When a neutral Ti vacancy (15-fold site) in Ti5CuSb2 (C2/c) (32-atom cell, from the pure elements) is calculated with SOGGA (remark: doubtful: it includes the strain energy of another functional's geometry), the formation energy is 2.44 eV.
When a neutral sulfur-on-gold antisite defect in AuV₄C₂S (P6̄m2) (32-site supercell, all Δμ = 0 relative to the elemental phases) is calculated with vdW-DF-cx (remark: doubtful: it includes the strain energy of another functional's geometry), the formation energy is -0.76 eV.
When a neutral missing antimony atom in Sn₃Sb₂As (I4/mmm) (30-site supercell, all Δμ = 0 relative to the elemental phases) is calculated with r2SCAN+D3(BJ)-ATM+SOC (remark: doubtful: it includes the strain energy of another functional's geometry), the formation energy is 1.04 eV.
We ran BLYP on a neutral selenium self-interstitial in MnCuNaSe₂ (Cm) (30-site supercell, all Δμ = 0 relative to the elemental phases) (remark: doubtful: it includes the strain energy of another functional's geometry) and found that its formation energy is 3.20 eV.
We ran DFT-LDA on a neutral missing hafnium atom (site 3 of 3) in Hf₅ScN₆ (C2/m) (36-site supercell, all Δμ = 0 relative to the elemental phases) (remark: doubtful: it includes the strain energy of another functional's geometry) and found that its formation energy is 3.20 eV.
We ran optB88-vdW on a neutral Sr vacancy (3-fold site) in Sr5BiAs2 (I4/mcm) (32-atom cell, from the pure elements) (remark: doubtful: it includes the strain energy of another functional's geometry) and found that its formation energy is 1.80 eV.
We ran hybrid DFT (HSE06) on a neutral iridium-on-yttrium antisite defect in GaIr₃Y₂ (R3̄m) (48-site supercell, all Δμ = 0 relative to the elemental phases) (remark: doubtful: it includes the strain energy of another functional's geometry) and found that its formation energy is 3.00 eV.
When neutral interstitial carbon in Mo₇W₅ (P2/m) (supercell size: 24 atoms, chemical potential limit: W-rich) is calculated with DFT (r2SCAN), the formation energy is 1.64 eV.
We ran DFT (PBEsol) on a neutral missing aluminum atom in Al₂SrAs₂ (P6₃/mmc) (40-site supercell, all Δμ = 0 relative to the elemental phases) (remark: doubtful) and found that its formation energy is 2.53 eV.
When a neutral gold-on-vanadium antisite defect in AgAu₆V (P4/mmm) (32-site supercell, all Δμ = 0 relative to the elemental phases) is calculated with hybrid DFT (HSE06) (remark: doubtful: it includes the strain energy of another functional's geometry), the formation energy is 0.00 eV.
When a neutral copper-on-palladium antisite defect (next to 3 Cu, 5 In and 3 Ni) in In₂CuNiPd (P3m1) (30-site supercell, all Δμ = 0 relative to the elemental phases) is calculated with DFT (r2SCAN), the formation energy is 0.77 eV.
We ran DFT (PBEsol) on a neutral missing scandium atom (site 2 of 2) in TaSc₂LiO₆ (R3) (70-site supercell, all Δμ = 0 relative to the elemental phases) (remark: doubtful) and found that its formation energy is 13.91 eV.